First-principles data

Within hybrid DFT (HSE06), monoclinic Cs₂SiS₃ (C2/m) (+3% uniaxial strain along [100], other dimensions held) is found to have a calculated energy gap of 4.04 eV. Within PBE0-1/3, AgZnInTe3 (Cm) is found to have a calculated energy gap of 2.05 eV. Within MS2, orthorhombic Ca₂ScBiSn₂O₉ (Cmmm) is found to have a calculated energy gap of 2.28 eV. Within hybrid DFT (HSE06), cubic Pt₇Ni (Fm-3m) (-3% uniaxial strain along [111], other dimensions held) is found to have a calculated energy gap of 0.00 eV. Within AM05, orthorhombic LuRu₂GeC (Cmcm) is found to have a calculated energy gap of 0.00 eV. rhombohedral PbIn₂SnO₆ (R-3) was studied in r2SCANh, where its calculated energy gap equals 3.08 eV. Ti3Pd4Si4 (Immm) was studied in hybrid DFT (HSE06), where its calculated energy gap equals 0.00 eV. stannite Cu₂CdGeTe₄ (+1.5% shear strain between [110] and [001]) was studied in DFT (r2SCAN) (remark: doubtful: the gap is so narrow that the bands may be crossed or inverted), where its calculated energy gap equals 0.12 eV. monoclinic TaMo₃Se₆Te₂ (Cm) (+2% uniaxial strain along [100], other dimensions held) was studied in HISS, where its calculated energy gap equals 0.00 eV. Within hybrid DFT (HSE06), monoclinic MgV₂P₂O₁₀ (C2/m) is found to have a calculated energy gap of 3.66 eV. Within r2SCANh, tetragonal ZnAc₂O₄ (I4/mmm) (-0.5% biaxial strain in the (001) plane) is found to have a calculated energy gap of 2.04 eV. Within TPSSh, orthorhombic Sb₄N₆Se (Pnnm) is found to have a calculated energy gap of 0.92 eV. Within vdW-DF-cx, monoclinic Sr₂IrO₄ (distrontium iridium tetroxide) (P2/m) is found to have a calculated energy gap of 0.00 eV. Measurements on Sr2IrO4 (I41/acd) find an optical gap of 0.3 eV (298 K, approximate value, optical conductivity). Within SOGGA, tetragonal LiGaS₂ (lithium gallium disulfide) (P-4m2) is found to have a calculated energy gap of 2.26 eV. In experiments on LiGaS2 (Pna21), the band gap is 4.15 eV. WSnO4 (Pnna) (+4.5% shear strain between [001] and [100]) was studied in hybrid DFT (HSE06), where its calculated energy gap equals 2.26 eV. Measurements on unstrained WSnO4 (α (orthorhombic), Pnna) find a band gap of 1.7 eV (indirect, approximate). HfZr3Ni2Ge2Si2 (Cm) was studied in r2SCAN+rVV10, where its calculated energy gap equals 0.00 eV. orthorhombic Pb₂GeMgTe₄ (Cmmm) (at 4 GPa) was studied in vdW-DF, where its calculated energy gap equals 0.00 eV. orthorhombic Hf₂TiVO₈ (Imm2) was studied in hybrid DFT (HSE06), where its calculated energy gap equals 2.31 eV. Within hybrid DFT (HSE06), tetragonal ordered Si₀.₅Sn₀.₅ (P-4m2) (remark: doubtful) is found to have a calculated energy gap of 0.22 eV. Within hybrid DFT (HSE06), cubic Cs₂TlRhF₆ (Fm-3m) is found to have a calculated energy gap of 4.36 eV. cubic MgZrF₆ (magnesium fluorozirconate) (Fm-3m) was studied in hybrid DFT (HSE06), where its calculated energy gap equals 9.22 eV. Within PBEsol+DMFT, SrInVF6 (P312) is found to have a calculated energy gap of 0.00 eV. Within hybrid DFT (HSE06), monoclinic GdYO₄ (C2/m) (C2/m order with 64% unlike pairs) is found to have a calculated energy gap of 5.51 eV. stannite copper cadmium tin sulphide (+1% uniaxial strain along [100], other dimensions held) was studied in r2SCAN+D3(BJ), where its calculated energy gap equals 0.33 eV. When unstrained Cu2CdSnS4 (I-42m) is measured, the band gap is 1.37 eV. Within DFT (LDA), Mg2CuInSe4 (P1) (P1 order with 50% unlike pairs) is found to have a calculated energy gap of 0.00 eV. tetragonal Pd₃NiAu₂ (P4/mmm) (spins alternating (100) planes) was studied in DFT-PBEsol, where its calculated energy gap equals 0.00 eV. In4SnSe8 (R3m) (-1.5% uniaxial strain along [1-100]) was studied in hybrid DFT (HSE06), where its calculated energy gap equals 0.42 eV. Within r2SCAN+SOC, tetragonal TaWNb₂Si₄Sb₄ (I4mm) is found to have a calculated energy gap of 0.00 eV. A two-dimensional crystal of B₂NSb (+2.25% biaxial strain in its plane) was studied in LAK, where its calculated energy gap equals 0.44 eV. hexagonal zirconium(II) oxide (+1.5% biaxial strain in the (0001) plane) was studied in hybrid DFT (HSE06), where its calculated energy gap equals 0.00 eV. ScTaCoSi2 (C2/m) (-1% biaxial strain in the (010) plane) was studied in DFT (r2SCAN), where its calculated energy gap equals 0.00 eV. CSe2 (Pnma) was studied in DD-PBE0+SOC, where its calculated energy gap equals 3.50 eV.